Simulation summary

compound & space group & system & functional & computed band gap [eV] \\
\hline
VFeGa (110) & I4mm, no. 107 & 18.1 Å thick & r2SCAN & 0.00 \\